DFT results

| Compound | Symmetry | Case | Functional | Calculated band gap [eV] |
|---|---|---|---|---|
| monoclinic N2S3Cl2 | P21 | 2D sheet, 1-layer slab | HSE06+D3 | 2.57 |
| monoclinic InHBr(001) surface | C2/m | 4.5 Å thick film | HSE03 | 3.46 |
| orthorhombic Zr3CP | Cmcm | - | DFT (r2SCAN) | 0.00 |
| orthorhombic TiTaCo4Ni2 | Pmm2 | - | DFT (PBEsol) | 0.00 |